DFT results

Within PBEsol (partly with r²SCAN force constants) + T-matrix and Boltzmann transport, interstitial iron in IGZO in R3m (ordered model, q = +3, spin moment 5 μB, without phonon-carrier scattering, n_def = 1×10²⁰ cm⁻³) (remark: the same calculation in r2SCAN missed its lab check on dopants that give free carriers; the defect's scattering is probably a little low; leaves out scattering by the defect's spin or reorientation; the real, disordered material conducts heat much less well) is found to have a mean defect scattering rate of 0.5 THz phonons of 0.097 ns⁻¹, a mean defect scattering rate of 1 THz phonons of 1.7 ns⁻¹, a mean defect scattering rate of 1.5 THz phonons of 72 ns⁻¹, a mean defect scattering rate of 2 THz phonons of 70 ns⁻¹, a mean defect scattering rate of 3 THz phonons of 150 ns⁻¹ and a mean defect scattering rate of 4 THz phonons of 140 ns⁻¹.

Within r²SCAN ΔSCF on r²SCAN+rVV10 geometries, a C atom (in C6H6, which has no bond to the surface; bonded to H and 2 C; one of 6 alike) of reacted (benzene)(1,3-cyclohexadiene)ruthenium (split into C6H8Ru (on Mo and O) and C6H6 (with no bond to the surface)) on Mo(110) surface with a 1/2 ML (2×1) oxygen overlayer in threefold sites (coverage = 0.89/nm2) (remark: not checked against measurements; other products may be lower) is found to have an initial-state part of the C 1s shift (relative to C bonded to H, 2 C and Ru in gaseous Ru(C6H6)(chd), 1.41, 1.42 and 2.21 Å from its heavy neighbours, after adding the adsorbate-free surface's work function) of 0.52 eV.

Within LAK on r²SCAN geometries, an O atom (neighbours Ga at 1.85 Å (which has 3 O), Ga at 1.92 Å (4 O), Ga at 1.94 Å (4 O); 2.56 Å from the defect) at an O vacancy (charge +1; the missing O was bonded to 1 Ga and 2 Zn; nearest metals Zn at 1.6 Å, Ga at 1.8 Å, Zn at 2.4 Å, Ga at 3.2 Å and Zn at 3.4 Å) in amorphous ternary oxide containing gallium and zinc in a mole ratio of 1 to 2 (remark: a learned potential made the glass; this form is never the stable one in HSE06) is found to have a spin-up minus spin-down s-electron count in the atomic PAW sphere of 0.006 electrons and a p-orbital spin population in the atom's PAW sphere of 0.057 electrons.

Within binary-encounter-Bethe (BEB) theory on Hartree-Fock orbitals with an ωB97M-V threshold, gaseous WOF4(OMe2) (name: (dimethyl ether)tetrafluorooxotungsten) (remark: not checked against measurements; Hartree-Fock's electronic state may differ from DFT's) is found to have a peak electron-impact total ionization cross section (TICS) of 14.5 Å² and an electron energy at the peak of the ionisation cross section of 106 eV.